Computed values

| formula | symmetry | case | method | remark | work function [eV] |
|---|---|---|---|---|---|
| Sc7Rh2Se2(0 1 0) | Imm2, orthorhombic | film thickness 14.0 Å | PBEsol | - | 3.88 |
| Mg4Cu5Zn | P4/mmm | (110) surface, 6.5 Å film | HSE06 | - | 4.02 |
| Ag6Al(11-20) | R-3, rhombohedral | film thickness 7.6 Å | HSE06 | doubtful | 3.99 |
| MoMn2Ga(1 1 0) | P4/mmm, tetragonal | film thickness 8.4 Å | WC | doubtful | 4.49 |
| VSn4Se10 | C2/m, monoclinic | atomically thin sheet, 2-layer | rVV10 | doubtful: the cells may differ in a second way, such as a distortion that only some of them made, so their differences needn't come from the stated change | 5.63 |
| half-Heusler TiRhSb(1 1 0) | - | film thickness 6.4 Å | PBEsol | - | 4.27 |
| ZrAu2Al2 | - | (100) film, about 8 Å thick, with In for the outermost Al | PBEsol | doubtful: the cells may differ in a second way, such as a distortion that only some of them made, so their differences needn't come from the stated change | 4.29 |
| In5PAs4 | I4/mmm | (100) surface, 7.9 Å film | LDA | - | 5.01 |
| VMo | P4/nmm | (001) surface, 12.2 Å film | LDA | - | 4.44 |
| Fe5O8(1 1 0) | C2/m, monoclinic | film thickness 9.5 Å | r2SCAN | - | 5.70 |
| Sr2Pd2Bi3(1 0 0) | C2/m, monoclinic | film thickness 15.9 Å | WC | - | 2.77 |
| MgSc2Fe(1 1 0) | P4/mmm, tetragonal | film thickness 11.0 Å | PBEsol | - | 3.73 |
| Ni5Ge(1 1 0) | Cmme, orthorhombic | film thickness 6.0 Å | HSEsol | doubtful | 4.71 |
| NbW2Mo(1 1 0) | Fm-3m, cubic | film thickness 9.0 Å | r2SCAN | - | 4.63 |
| TaW3Mo4(0 1 0) | Immm, orthorhombic | film thickness 11.2 Å | PBEsol | - | 4.73 |
| TaNi2Al(1 1 0) | Fm-3m, cubic | film thickness 6.3 Å | LDA | - | 4.66 |
| Ag2RhBr6 | P-31m, trigonal | atomically thin sheet, 2-layer | LDA | doubtful | 6.29 |
| Hf2ZrCN2(1 0 0) | Immm, orthorhombic | film thickness 9.7 Å | PBEsol | - | 3.13 |
| SrLaCoH6(1 1 0) | F-43m, cubic | film thickness 7.7 Å | LDA | - | 2.99 |
| SrPtIn | P-62m | (10-10) surface, 6.6 Å film | r2SCAN+SOC | - | 2.61 |
| Mg3RhCu2In3(10-10) | P-62m, hexagonal | film thickness 13.1 Å | HSE06 | - | 4.07 |
| LaHf2Ir2(1 0 0) | I4/mmm, tetragonal | film thickness 6.7 Å | LDA | - | 3.99 |
| SrCaInN(0 0 1) | Cmcm, orthorhombic | film thickness 7.4 Å | r2SCAN | - | 3.10 |
| RuCo2Ni2Al5 | Amm2 | (010) surface, 8.0 Å film | PBEsol | - | 4.92 |